First-principles data

DFT-r2SCAN run on amorphous InGaZnO4 quenched at 270 K/ps, O atom (bonded to 2 In and 2 Ga; 3.18 Å from the defect) at an O vacancy (charge 0; the missing O was bonded to 2 In and 1 Ga; nearest metals Ga at 1.1 Å, In at 2.0 Å, In at 3.0 Å, Zn at 3.2 Å and In at 3.6 Å) (remark: not checked against measurements; a learned potential made the glass; includes a lasting rearrangement of the glass; with the core hole its sign may differ) finished: initial-state O 1s core-level binding energy shift relative to the O average in the defect-free film = 0.27 eV, initial-state contribution to the O 1s binding energy shift, referenced to the same atom with no defect present = -0.18 eV